DFT results

Compound	Space group	Case	Theory	Result
sodium yttrium rhodium boride NaYRh<sub>4</sub>B<sub>4</sub>	F222, orthorhombic	-	r2SCAN meta-GGA	density 6.69 g/cm³; formation energy ΔE<sub>cp</sub> relative to the most competing phases -4 meV atom⁻¹; E<sub>coh</sub> per atom 5.77 eV atom⁻¹; density of states at the Fermi level 0.17 per eV per atom
SnCaN₂	P6₃/mmc	-	r2SCAN meta-GGA	density 5.93 g/cm³; formation energy ΔE<sub>cp</sub> relative to the most competing phases 48 meV atom⁻¹; E<sub>coh</sub> per atom 4.29 eV atom⁻¹
cesium rubidium phosphide CsRb<sub>2</sub>P	Cmcm, orthorhombic	-	r2SCAN+rVV10	density 3.86 g/cm³; E<sub>coh</sub> per atom 1.82 eV atom⁻¹
intermetallic IrInSn	P4/nmm, tetragonal	no spin	r2SCAN meta-GGA	density 11.02 g/cm³; E<sub>coh</sub> per atom 4.55 eV atom⁻¹; density of states at the Fermi level 0.47 per eV per atom
cadmium nickel oxide CdNi<sub>3</sub>O<sub>6</sub>	R3, rhombohedral	-	r2SCAN+U	density 6.42 g/cm³
TlSe-type TlInTe<sub>2</sub>	-	-	r2SCAN meta-GGA	density 6.99 g/cm³; formation energy ΔE<sub>cp</sub> relative to the most competing phases -74 meV atom⁻¹; E<sub>coh</sub> per atom 2.75 eV atom⁻¹
manganese nickel copper antimonide Mn<sub>5</sub>Ni<sub>6</sub>Cu<sub>4</sub>Sb<sub>5</sub>	I-4, tetragonal	-	r2SCAN meta-GGA	density 8.65 g/cm³; formation energy ΔE<sub>cp</sub> relative to the most competing phases 212 meV atom⁻¹; E<sub>coh</sub> per atom 3.69 eV atom⁻¹; density of states at the Fermi level 0.30 per eV per atom
SrZnGa	P-6m2	-	r2SCAN meta-GGA	density 4.95 g/cm³; formation energy ΔE<sub>cp</sub> relative to the most competing phases 13 meV atom⁻¹; E<sub>coh</sub> per atom 2.45 eV atom⁻¹; density of states at the Fermi level 0.60 per eV per atom